Computed values

E-phase TiNiSi, (001)-plane biaxial strain: +2%, cell clamped out of plane by PBE => density of electronic states g(E) within roughly 0.4 eV on either side of the Fermi level 0.607 states/eV per atom, strain energy 11.74 meV atom⁻¹, average of the two in-plane principal stresses (tension taken as positive) 7.120 GPa
Ag3 Cu1 In8 (C222) by r2SCAN+D3(BJ) (remark: doubtful) => density of electronic states g(E) within roughly 0.4 eV on either side of the Fermi level 0.297 states/eV per atom